PBEsol run on NbPd (space group C2/m, #12) finished: bulk modulus = 202 GPa
PET-OMAD-S (machine-learned potential) run on Sc6Al2N (space group Fm-3m, #225) finished: bulk modulus = 78 GPa
PBEsol run on ZnAlSbTe (space group Cm, #8) finished: bulk modulus = 51 GPa
SevenNet-0+D3(BJ) (machine-learned potential) run on ScSb3Se4Te2 (space group Pm) finished: bulk modulus = 42 GPa
SevenNet-l3i5 (machine-learned potential) run on CsK2CdF5 (space group Immm, #71) finished: bulk modulus = 32 GPa
PET-OMAD-S (machine-learned potential) run on Zr3TiPt4Pd8 (space group I4/mmm) finished: bulk modulus = 193 GPa
HSE06 run on GaSi3C3N (space group Pm) finished: bulk modulus = 225 GPa
PET-MAD-S 1.6+D3(BJ) (machine-learned potential) run on CuAlTe2 (space group Pm) finished: bulk modulus = 30 GPa
PBEsol run on Nb3W6TaMo2 (space group Immm) finished: bulk modulus = 272 GPa
HSE06 run on La2FeZnC (space group P4/mmm, #123) finished: bulk modulus = 92 GPa
PBEsol run on Ag3Cu4 (space group I4/mmm, #139) finished: bulk modulus = 140 GPa
MACE-MPA-0 (machine-learned potential) run on EuRhAl4SiGe (space group I4/mmm) finished: bulk modulus = 79 GPa